Formula, Symmetry, System, Method, Calculated VBM–CBM gap [eV], observed
cubic PtGe₂ (1 1 0) surface, Fm3̄m, 10.6 Å thin film, HSE06, 0.0, "bulk PtGe2 (Pnnm): band gap = 0 eV (metallic, no gap)"
Au5Cu3, P4/mmm, "(110) surface, 8.0 Å film", HSE06, 0.0, -
tetragonal Al₅PSb₄ (1 0 0) surface, I4̄, 9.5 Å thin film, HSE06, 0.4, -
triclinic Cs₂SnPbSe₆, P1, -, SCAN, 0.6, -